Simulation summary

When a C atom (in C12H13Ru; bonded to H and 2 C, and to 2 Ru of the surface; one of 2 alike) of reacted (benzene)(1,3-cyclohexadiene)ruthenium (split into C12H13Ru (on Ru) and H (on Ru)) on adsorbate-free Ru(0001) (θ = 0.99 nm⁻²) is calculated with r²SCAN on r²SCAN+rVV10 geometries (remark: other products may be lower), the Bader charge of C (ground state) is -0.19 e, the Bader charge of C (with the core hole, counting its charge) is -1.16 e, the adsorbate's gain of Bader electrons with the core hole (which overstates the charge transfer) is 0.89 and the range of the initial-state C 1s shifts over the like atoms (highest less lowest) is 0.10 eV.
We ran r²SCAN on r²SCAN+rVV10 geometries on a C atom (in C6H17HfN2Se; bonded to 3 H and C; one of 2 alike) of the adsorbed product of the step O-Hf(NEtMe)3* + H2Se → O-Hf(NEtMe)2(SeH)* + HNEtMe (earlier: Hf(NEtMe)4 binds at O-H and loses NEtMe as HNEtMe) on OH-terminated α-cristobalite SiO2(101) bearing 4.9 single Si–OH groups per square nanometer (θ = 0.61 nm⁻²) (remark: the product may have lower forms) and found that its Bader charge of C (ground state) is -0.01 e, its Bader charge of C (with the core hole, counting its charge) is -1.06 e, its adsorbate's gain of Bader electrons with the core hole (which overstates the charge transfer) is 0.05 and its range of the initial-state C 1s shifts over the like atoms (highest less lowest) is 0.14 eV.
When a C atom (in a molecule with no bond to the surface; bonded to 3 H and O) of intact adsorbed MeOH on (0001)-oriented α-Al2O3 with its surface hydroxylated to 15.3 bridging OH per nm² (θ = 0.73 nm⁻²) is calculated with r²SCAN on r²SCAN+rVV10 geometries, the Bader charge of C (ground state) is 0.57 e, the Bader charge of C (with the core hole, counting its charge) is -0.55 e and the adsorbate's gain of Bader electrons with the core hole (which overstates the charge transfer) is 0.08.
We ran r²SCAN on r²SCAN+rVV10 geometries on a C atom (in C5MoO5; bonded to O and Mo; C-O 1.14 Å, C-Mo 2.08 Å; one of 4 alike) of the adsorbed product of the step Mo(CO)6 → Mo(CO)5* + CO on hydroxylated monoclinic HfO2(-111) surface (2.3 terminal OH/nm², 2.3 bridging OH/nm²) (θ = 0.76 nm⁻²) (remark: the product may have lower forms) and found that its Bader charge of C (ground state) is 0.91 e, its Bader charge of C (with the core hole, counting its charge) is 0.39 e, its adsorbate's gain of Bader electrons with the core hole (which overstates the charge transfer) is 0.16 and its range of the initial-state C 1s shifts over the like atoms (highest less lowest) is 0.11 eV.
We ran r²SCAN on r²SCAN+rVV10 geometries on a C atom (bonded to 3 H and Si; one of 6 alike) of intact adsorbed SiMe3(NHSiMe3) on clean Si(100)-p(2×2) with buckled dimers (θ = 0.85 nm⁻²) (remark: at best metastable, as a reacted form is lower) and found that its Bader charge of C (ground state) is -0.79 e, its Bader charge of C (with the core hole, counting its charge) is -1.44 e, its adsorbate's gain of Bader electrons with the core hole (which overstates the charge transfer) is 0.12 and its range of the initial-state C 1s shifts over the like atoms (highest less lowest) is 0.25 eV.
When a C atom (bonded to O and Mo; one of 5 alike) of intact adsorbed Mo(CO)6 on bare TiN(100) (coverage 0.86 per nm²) is calculated with r²SCAN on r²SCAN+rVV10 geometries, the Bader charge of C (ground state) is 0.94 e and the range of the initial-state C 1s shifts over the like atoms (highest less lowest) is 0.25 eV.
We ran r2SCAN on the V_O–C_O center in bixbyite indium oxide (charge 0, atom: C with 4 In at 2.11 to 2.21 Å, part of the defect) and found that its Bader charge of C (ground state) is -1.33 e.
We ran r²SCAN on r²SCAN+rVV10 geometries on a C atom (bonded to H and 2 C; one of 3 alike) of intact adsorbed pyridine on NH2/NH-terminated a-Si3N4 (4.3 NH2 nm⁻², 4.3 NH nm⁻²) (θ = 0.86 nm⁻²) (remark: one small patch, and a learned potential made the glass; the surface is metastable, as it has a lower form) and found that its Bader charge of C (ground state) is 0.02 e and its range of the initial-state C 1s shifts over the like atoms (highest less lowest) is 0.37 eV.